First-principles data

[r²SCAN+rVV10] isolated slab with 2 metal-atom layers built from bulk P42/nmc HfO2 in the (001) orientation, indexing cell: 3.6 × 3.6 × 5.2 Å, adsorbates: none, symmetry: constrained (remark: this method missed its lab check; keeps its phase only while its symmetry is held): cation layer 1–2 spacing change vs. bulk (layer 1 at surface, avg. of both sides) = 2.6 %
[r²SCAN+rVV10] freestanding anatase (I41/amd) TiO2 (100) slab with 7 cation layers, clean slab (remark: this method missed its lab check): cation layer 1–2 spacing change vs. bulk (layer 1 at surface, avg. of both sides) = -12.3 %, cation layer 2–3 spacing change vs. bulk (layer 1 at surface, avg. of both sides) = 8.5 %, cation layer 3–4 spacing change vs. bulk (layer 1 at surface, avg. of both sides) = -2.1 %
[r²SCAN+rVV10] m-Hf0.5Zr0.5O2 (001) slab in vacuum (P21/c, 6 cation layers), alternating Hf and Zr planes, 2 NH3 adsorbed per 27 Å² cell on each surface (remark: not checked against measurements; sensitive to the arrangement of H): cation interlayer relaxation Δd_1,2 vs. bulk (counted from the higher-E_vac surface) = 0.6 %, cation interlayer relaxation Δd_2,3 vs. bulk (counted from the higher-E_vac surface) = 0.0 %, cation interlayer relaxation Δd_3,4 vs. bulk (counted from the higher-E_vac surface) = 0.1 %, cation interlayer relaxation Δd_4,5 vs. bulk (counted from the higher-E_vac surface) = 0.0 %, cation interlayer relaxation Δd_5,6 vs. bulk (counted from the higher-E_vac surface) = 0.5 %
[r²SCAN+rVV10] isolated slab with 8 metal-atom layers built from bulk P42/nmc ZrO2 in the (100) orientation, indexed in a 3.6 × 3.6 × 5.2 Å basis, double-sided H2O adsorption, 5 per side per 37 Å² cell (remark: not checked against measurements): cation layer 1–2 spacing change vs. bulk (layer 1 at surface, avg. of both sides) = -5.7 %, cation layer 2–3 spacing change vs. bulk (layer 1 at surface, avg. of both sides) = 2.8 %, cation layer 3–4 spacing change vs. bulk (layer 1 at surface, avg. of both sides) = -2.0 %, cation layer 4–5 spacing change vs. bulk (layer 1 at surface, avg. of both sides) = 2.0 %